Calculated properties

1. Ca4RhAg intermetallic [C2/c]: DFT (r2SCAN) formation energy -0.3 eV/atom